DFT results

We ran r²SCAN on a hydrogen interstitial defect (Hᵢ) in Er₅Pd₂Au (P4/ncc) (remark: 4f moments left out) and found that its interstitial hydrogen binding energy is 1.24 eV, its ΔV_rel(H_i) is 0.3 Å3 and its difference in total cell magnetic moment (with minus without one interstitial H atom) is -0.98 μB.

We ran GGA-PBEsol on a hydrogen interstitial defect (Hᵢ) in Mg₂₄Zn₇TiS₃₂ (Pm3̄m) and found that its interstitial hydrogen binding energy is -0.69 eV, its ΔV_rel(H_i) is 12.9 Å3 and its difference in total cell magnetic moment (with minus without one interstitial H atom) is 0.00 μB.